DFT results

TaNbMo2As8 in Pm by MACE-MPA-0 (machine-learned potential) => shear modulus (Hill average) 85.11 GPa, Young's modulus (Hill average) 214.9 GPa, highest zone-centre vibration of the computed cell 259.2 cm⁻¹, energy of mixing from NbMoAs4 and TaMoAs4 in the P2/m structure -0.881 meV/atom, Poisson's ratio (Hill average) 0.263, longitudinal speed of sound in a polycrystal 5.620 km/s
KLiCu2Cl4 in I222 by MACE-MPA-0+D3(BJ) (machine-learned potential) => shear modulus (Hill average) 8.88 GPa, Young's modulus (Hill average) 22.52 GPa, Poisson's ratio (Hill average) 0.269, longitudinal speed of sound in a polycrystal 3.150 km/s, transverse speed of sound in a polycrystal 1.772 km/s, elastic Debye temperature 206.0 K
In2AlGa3Te5Se in Cm by PET-OMAD-S+D3(BJ) (machine-learned potential) => shear modulus (Hill average) 18.37 GPa, Young's modulus (Hill average) 46.05 GPa, highest zone-centre vibration of the computed cell 346.7 cm⁻¹, energy of mixing from In2Ga4Te5Se and In2Al4Te5Se in the Cm structure 0.686 meV/atom, Poisson's ratio (Hill average) 0.254
Au5Ag6Cu in Immm by PET-OMat-S (machine-learned potential) => shear modulus (Hill average) 22.67 GPa, Young's modulus (Hill average) 63.57 GPa, Poisson's ratio (Hill average) 0.402, longitudinal speed of sound in a polycrystal 3.202 km/s, transverse speed of sound in a polycrystal 1.295 km/s, elastic Debye temperature 168.6 K
RhCu2Al3 in P4/mmm by MACE-MPA-0 (machine-learned potential) => shear modulus (Hill average) 52.75 GPa, Young's modulus (Hill average) 141.0 GPa, elastic constant C11 167.9 GPa, elastic constant C12 129.1 GPa, elastic constant C13 125.3 GPa, elastic constant C33 207.7 GPa
Cs2MgI4 in I4/mmm by vdW-DF2 => shear modulus (Hill average) 4.79 GPa, Young's modulus (Hill average) 12.84 GPa, elastic constant C11 21.87 GPa, elastic constant C12 7.06 GPa, elastic constant C13 9.39 GPa, elastic constant C33 25.90 GPa
VFe2Pd4Pt2 in C2/m by MACE-MPA-0 (machine-learned potential) => shear modulus (Hill average) 75.11 GPa, Young's modulus (Hill average) 198.2 GPa, highest zone-centre vibration of the computed cell 243.4 cm⁻¹, energy of mixing from VFe2Pd6 and VFe2Pt6 in the Fmmm structure -8.067 meV/atom, Poisson's ratio (Hill average) 0.319, longitudinal speed of sound in a polycrystal 4.769 km/s
Zr3In2Al in P4/mmm by SevenNet-0 (machine-learned potential) => shear modulus (Hill average) 19.80 GPa, Young's modulus (Hill average) 55.60 GPa, elastic constant C11 104.1 GPa, elastic constant C12 85.80 GPa, elastic constant C13 95.11 GPa, elastic constant C33 119.7 GPa
NbW5CN5 in Pm by PET-MAD-S 1.6 (machine-learned potential) => shear modulus (Hill average) 133.3 GPa, Young's modulus (Hill average) 349.6 GPa, Poisson's ratio (Hill average) 0.311, longitudinal speed of sound in a polycrystal 5.764 km/s, transverse speed of sound in a polycrystal 3.017 km/s, elastic Debye temperature 461.2 K
AlTaO4 in P2/c by DFT (PBEsol) => shear modulus (Hill average) 105.8 GPa, Young's modulus (Hill average) 273.8 GPa, Poisson's ratio (Hill average) 0.294, longitudinal speed of sound in a polycrystal 6.961 km/s, transverse speed of sound in a polycrystal 3.762 km/s, elastic Debye temperature 578.9 K
Zn3S2Te in P63mc by MACE-MPA-0 (machine-learned potential) => shear modulus (Hill average) 21.70 GPa, Young's modulus (Hill average) 57.22 GPa, elastic constant C11 80.22 GPa, elastic constant C12 40.39 GPa, elastic constant C13 31.06 GPa, elastic constant C33 109.9 GPa
K4CdP2 in R-3m by DFT (r2SCAN) => shear modulus (Hill average) 8.84 GPa, Young's modulus (Hill average) 22.77 GPa, elastic constant C11 31.73 GPa, elastic constant C12 10.80 GPa, elastic constant C13 8.32 GPa, elastic constant C33 43.62 GPa